We ran r²SCAN on TaCrPt6 (space group P-6m2) and found that its elastic stiffness coefficient c33 is 394.0 GPa, its elastic stiffness coefficient c44 is 65.05 GPa, its maximum local spin moment is 3.360 Bohr magnetons, its Hill-averaged Poisson ratio is 0.349, its v_L (polycrystal) is 4.433 km/s and its isotropic aggregate V_S is 2.137 km/s. We ran DFT-LDA on SiAs (space group R3m) and found that its elastic stiffness coefficient c33 is 28.48 GPa, its elastic stiffness coefficient c44 is 14.91 GPa and its Hill-averaged Poisson ratio is 0.212. When Sc4Sb2PSe (space group P4/mmm) (with the lattice vectors of Sc4As2PSe) is calculated with r²SCAN, the elastic stiffness coefficient c33 is 301.8 GPa, the elastic stiffness coefficient c44 is 40.01 GPa, the Hill-averaged Poisson ratio is 0.282, the v_L (polycrystal) is 6.232 km/s, the isotropic aggregate V_S is 3.435 km/s and the Debye temperature derived from elastic moduli is 420.1 K. We ran r²SCAN on BaGa2GeO6 (space group R-3) and found that its elastic stiffness coefficient c33 is 188.8 GPa, its elastic stiffness coefficient c44 is 22.90 GPa, its Hill-averaged Poisson ratio is 0.305, its v_L (polycrystal) is 5.915 km/s, its isotropic aggregate V_S is 3.136 km/s and its Debye temperature derived from elastic moduli is 434.0 K.